First-principles data

1. tetragonal Al₂AgCo [P4/mmm, no. 123]: PET-OMat-S (machine-learned potential) bulk elastic modulus 115 GPa
2. orthorhombic Re₃B [Cmcm, no. 63], +2% uniaxial strain parallel to [100]: r2SCAN near-Fermi-level density of states (DOS, window half-width ≈ 0.2 eV) 0.553 states/eV per atom, strain-induced change in total energy 6.602 meV per atom, axial stress under uniaxial loading (tensile positive) 8.159 GPa
3. rhombohedral FeNi [R-3m, no. 166], -1% uniaxial strain parallel to [0001]: PBEsol net spin moment 1.57 μB/atom; vs experimental value: unstrained Fe0.5Ni0.5 (alloy, Fm-3m): saturation moment per atom 1.56 μB (single crystal, 300 K, disordered, volume magnetization)
4. PdCoSi4 [P4/mmm]: WC near-Fermi-level density of states (DOS, window half-width ≈ 0.2 eV) 0.206 states/eV per atom
5. beta-tin-type InSb [I-4m2, no. 119], biaxially strained by -0.5% in the (001) plane: r2SCAN+rVV10 calculated band gap E_g 0.00 eV; vs experimental value: unstrained InSb (ZnS type, F-43m): band gap 0.17 eV (298 K)
6. Hf2ZrSnO8 [P1], +0.8% uniaxial strain along [001]: PBEsol first-shell Zr bond distance (max.) 2.319 Å, average Poisson strain -0.226 %
7. monoclinic In₃Ag₇ [C2, no. 5]: PBEsol near-Fermi-level density of states (DOS, window half-width ≈ 0.2 eV) 0.265 states/eV per atom
8. tetragonal Gd₈O₈S₃Te [P4/mmm, no. 123]: PBE+U highest spin moment of any atom 6.850 μ_B